DFT results

acac overlayer on the (321) face of molybdenum, 1.11 nm² cell, acac: acetylacetonate; optB88-vdW//rev-vdW-DF2 (remark: not checked against measurements); adlayer formation energy per adsorbate at 0.9 nm⁻², from CH4(g), H2O(g) and H2(g) 1.83 eV; adlayer formation energy per adsorbate at 1.8 nm⁻², from CH4(g), H2O(g) and H2(g) 1.70 eV; adlayer formation energy per adsorbate at 2.7 nm⁻², from CH4(g), H2O(g) and H2(g) 1.98 eV; adlayer formation energy per adsorbate at 3.6 nm⁻², from CH4(g), H2O(g) and H2(g) 2.31 eV
adlayer of dmpd on Ru(10-15), 1.69 nm² cell, dmpd: 2,4-dimethylpentadienyl; r2SCAN+rVV10//rev-vdW-DF2 (remark: not checked against measurements; a forced packing, past saturation); average formation energy per adsorbate at a coverage of 3.0 nm⁻², relative to gas-phase CH4 and H2 5.49 eV
(CH3)3CN adlayer on the Si-terminated MoSi2(112) surface (tetragonal phase), in-plane cell area 1.65 nm²; optB88-vdW//rev-vdW-DF2 (remark: not checked against measurements; the surface itself rearranges); adlayer formation energy per adsorbate at 4.2 nm⁻², from CH4(g), NH3(g) and H2(g) 2.53 eV
adsorbed layer of SiH on Si-terminated C54-TiSi2(111), in-plane cell area 1.36 nm²; r2SCAN+rVV10//rev-vdW-DF2 (remark: not checked against measurements; the surface itself rearranges); average formation energy per adsorbate at a coverage of 6.6 nm⁻², relative to gas-phase SiH4 and H2 -0.35 eV; average formation energy per adsorbate at a coverage of 8.8 nm⁻², relative to gas-phase SiH4 and H2 -0.35 eV; average formation energy per adsorbate at a coverage of 11.0 nm⁻², relative to gas-phase SiH4 and H2 -0.26 eV; average formation energy per adsorbate at a coverage of 13.2 nm⁻², relative to gas-phase SiH4 and H2 -0.12 eV
atomic chlorine adsorbed as a layer on Ni/Si-terminated NiSi(111), in-plane cell area 1.16 nm²; RPBE//rev-vdW-DF2 (remark: not checked against measurements); ΔEf per adsorbate at 0.9 nm^-2 vs. Cl2(g), mean -2.15 eV; ΔEf per adsorbate at 3.5 nm^-2 vs. Cl2(g), mean -1.98 eV; ΔEf per adsorbate at 5.2 nm^-2 vs. Cl2(g), mean -1.82 eV; ΔEf per adsorbate at 6.9 nm^-2 vs. Cl2(g), mean -1.64 eV; ΔEf per adsorbate at 8.6 nm^-2 vs. Cl2(g), mean -1.44 eV; ΔEf per adsorbate at 10.4 nm^-2 vs. Cl2(g), mean -1.25 eV